DFT results

formula & case & method & remark & energy relative to the polar form [meV per 5-atom cell] \\
\hline
AlGaSe2Te monolayer of the α-In2Se3 structure type, stacked Se-Al-Te-Ga-Se upward from the bottom & AbBaC-stacked and polar, not strained to the reference, which is the polar form with its tetrahedral metal below & r2SCAN+rVV10 & not checked against measurements; rough, as the gap is nearly or fully closed; the gap closes away from the polar form, so it's sensitive to the k-mesh; the polar form is unstable & -19.21 \\